[r2SCAN meta-GGA] amorphous InGaZnO_x (In/Ga/Zn molar ratio 1/3/6), O atom (bonded to 4 Zn; 3.10 Å from the defect) at an O vacancy holding one H (charge -1; as H on metal; the missing O was bonded to 2 Ga and 1 Zn; nearest metals Ga at 1.7 Å, Zn at 1.9 Å, Ga at 2.5 Å, Zn at 3.2 Å and Ga at 3.3 Å) (remark: not checked against measurements; a learned potential made the glass; it may ionize in a larger cell; metals trap two of the electrons, and in HSE06 such forms are almost never as stable as charge +1; without the cell's charged background, about 0.2 eV higher per unit of positive charge; with the core hole its sign may differ): initial-state O 1s binding-energy shift (relative to its element's mean in the defect-free film) = 0.12 eV, initial-state O 1s binding-energy shift (relative to the same atom without the defect) = -0.05 eV
[r2SCAN meta-GGA] amorphous In-Ga-O with In:Ga = 3:1, O atom (bonded to 2 In and 1 Ga; 2.73 Å from the defect) at two interstitial H from a split H2 (charge 0; as one H on metal and a hydroxyl; the metals nearest to either H are In at 1.9 Å, In at 2.4 Å, Ga at 2.4 Å, In at 2.5 Å and In at 2.9 Å) (remark: not checked against measurements; a learned potential made the glass; with the core hole its sign may differ): initial-state O 1s binding-energy shift (relative to its element's mean in the defect-free film) = -0.38 eV, initial-state O 1s binding-energy shift (relative to the same atom without the defect) = -0.32 eV
[r2SCAN meta-GGA] amorphous InGaZnO_x (In/Ga/Zn molar ratio 1/4/1), O atom (bonded to 3 Ga; 2.56 Å from the defect) at an O vacancy holding one H (charge +1; as H on metal; the missing O was bonded to 2 Ga and 1 Zn; nearest metals Zn at 1.6 Å, Ga at 1.7 Å, Ga at 3.1 Å, Ga at 3.1 Å and Ga at 3.3 Å) (remark: not checked against measurements; a learned potential made the glass; without the cell's charged background, about 0.2 eV higher per unit of positive charge; with the core hole its sign may differ): initial-state O 1s binding-energy shift (relative to its element's mean in the defect-free film) = 0.38 eV, initial-state O 1s binding-energy shift (relative to the same atom without the defect) = -0.44 eV
[r2SCAN meta-GGA] amorphous In-Ga-O with In:Ga = 1:2, O atom (bonded to 2 In and 2 Ga; 2.64 Å from the defect) at an O vacancy (charge +2; the missing O was bonded to 3 In and 1 Ga; nearest metals In at 2.3 Å, In at 2.3 Å, Ga at 2.5 Å, In at 2.9 Å and Ga at 3.6 Å) (remark: not checked against measurements; a learned potential made the glass; includes a lasting rearrangement of the glass; without the cell's charged background, about 0.2 eV higher per unit of positive charge; with the core hole its sign may differ): initial-state O 1s binding-energy shift (relative to its element's mean in the defect-free film) = 0.41 eV, initial-state O 1s binding-energy shift (relative to the same atom without the defect) = -0.07 eV
[r2SCAN meta-GGA] amorphous Ga-Zn oxide (Ga:Zn = 2:1), O atom (neighbours Ga at 1.84 Å (which has 4 O), Ga at 1.89 Å (3 O), Zn at 2.05 Å (4 O); 2.44 Å from the defect) at an O vacancy (charge 0; the missing O was bonded to 2 Ga and 1 Zn; nearest metals Ga at 1.4 Å, Ga at 1.7 Å, Zn at 2.1 Å, Ga at 3.5 Å and Ga at 3.8 Å) (remark: not checked against measurements; a learned potential made the glass; with the core hole its sign may differ): initial-state O 1s binding-energy shift (relative to its element's mean in the defect-free film) = -0.10 eV, initial-state O 1s binding-energy shift (relative to the same atom without the defect) = 0.38 eV
[r2SCAN meta-GGA] amorphous In-Ga-O with In:Ga = 1:1, O atom (bonded to 3 Ga; 2.59 Å from the defect) at interstitial H (charge -1; as a hydroxyl; nearest metals Ga at 2.4 Å, In at 2.5 Å, In at 2.6 Å, Ga at 2.6 Å and Ga at 2.8 Å) (remark: not checked against measurements; a learned potential made the glass; it may ionize in a larger cell; metals trap two of the electrons, and in HSE06 such forms are almost never as stable as charge +1; includes a lasting rearrangement of the glass; without the cell's charged background, about 0.2 eV higher per unit of positive charge; with the core hole its sign may differ): initial-state O 1s binding-energy shift (relative to its element's mean in the defect-free film) = 0.34 eV, initial-state O 1s binding-energy shift (relative to the same atom without the defect) = -0.06 eV
[r2SCAN meta-GGA] amorphous Ga-Zn-O with Ga:Zn = 1:2, O atom (bonded to 1 Ga and 3 Zn; 2.89 Å from the defect) at interstitial H (charge +1; as a hydroxyl; nearest metals Zn at 2.3 Å, Zn at 2.4 Å, Ga at 2.5 Å, Zn at 2.5 Å and Zn at 2.5 Å) (remark: not checked against measurements; a learned potential made the glass; without the cell's charged background, about 0.2 eV higher per unit of positive charge; with the core hole its sign may differ): initial-state O 1s binding-energy shift (relative to its element's mean in the defect-free film) = 0.98 eV, initial-state O 1s binding-energy shift (relative to the same atom without the defect) = 0.21 eV
[r2SCAN meta-GGA] amorphous Ga-Zn-O with Ga:Zn = 1:1, O atom (bonded to 1 Ga and 2 Zn; 2.81 Å from the defect) at an O vacancy holding two H (charge +2; as one H on metal and a hydroxyl; the missing O was bonded to 1 Ga and 2 Zn; nearest metals Ga at 1.7 Å, Zn at 2.1 Å, Zn at 2.1 Å, Zn at 2.9 Å and Zn at 3.8 Å) (remark: not checked against measurements; a learned potential made the glass; without the cell's charged background, about 0.2 eV higher per unit of positive charge; with the core hole its sign may differ): initial-state O 1s binding-energy shift (relative to its element's mean in the defect-free film) = -0.32 eV, initial-state O 1s binding-energy shift (relative to the same atom without the defect) = 0.63 eV
[r2SCAN meta-GGA] amorphous In-Ga-Zn oxide (In:Ga:Zn = 4:1:1), O atom (bonded to 4 In; 2.81 Å from the defect) at an O vacancy holding one H (charge -1; as H on metal; the missing O was bonded to 3 In and 1 Zn; nearest metals In at 1.9 Å, Zn at 2.2 Å, In at 2.3 Å, In at 2.5 Å and Ga at 3.2 Å) (remark: not checked against measurements; a learned potential made the glass; it may ionize in a larger cell; metals trap two of the electrons, and in HSE06 such forms are almost never as stable as charge +1; without the cell's charged background, about 0.2 eV higher per unit of positive charge; with the core hole its sign may differ): initial-state O 1s binding-energy shift (relative to its element's mean in the defect-free film) = -0.19 eV, initial-state O 1s binding-energy shift (relative to the same atom without the defect) = -0.02 eV
[r2SCAN meta-GGA] In2O3 (amorphous), O atom (bonded to 4 In; 3.44 Å from the defect) at interstitial H (charge -1; as H on metal; nearest metals In at 2.0 Å, In at 2.1 Å, In at 2.4 Å, In at 2.8 Å and In at 3.3 Å) (remark: not checked against measurements; a learned potential made the glass; usually not the lowest form at this charge; without the cell's charged background, about 0.2 eV higher per unit of positive charge; with the core hole its sign may differ): initial-state O 1s binding-energy shift (relative to its element's mean in the defect-free film) = 0.01 eV, initial-state O 1s binding-energy shift (relative to the same atom without the defect) = 0.07 eV
[r2SCAN meta-GGA] amorphous In-Zn-O with In:Zn = 1:5, O atom (bonded to 4 Zn; 3.05 Å from the defect) at an O vacancy holding one H (charge +1; as H on metal; the missing O was bonded to 4 Zn; nearest metals Zn at 1.9 Å, Zn at 1.9 Å, Zn at 2.1 Å, Zn at 2.6 Å and Zn at 3.2 Å) (remark: not checked against measurements; a learned potential made the glass; without the cell's charged background, about 0.2 eV higher per unit of positive charge; with the core hole its sign may differ): initial-state O 1s binding-energy shift (relative to its element's mean in the defect-free film) = 0.43 eV, initial-state O 1s binding-energy shift (relative to the same atom without the defect) = 0.12 eV
[r2SCAN meta-GGA] amorphous In-Ga-O with In:Ga = 1:5, O atom (bonded to 1 In and 2 Ga; 3.10 Å from the defect) at an O vacancy (charge +2; the missing O was bonded to 1 In and 2 Ga; nearest metals Ga at 1.7 Å, Ga at 2.3 Å, In at 2.5 Å, Ga at 3.0 Å and Ga at 3.2 Å) (remark: not checked against measurements; a learned potential made the glass; without the cell's charged background, about 0.2 eV higher per unit of positive charge; with the core hole its sign may differ): initial-state O 1s binding-energy shift (relative to its element's mean in the defect-free film) = -0.55 eV, initial-state O 1s binding-energy shift (relative to the same atom without the defect) = -0.17 eV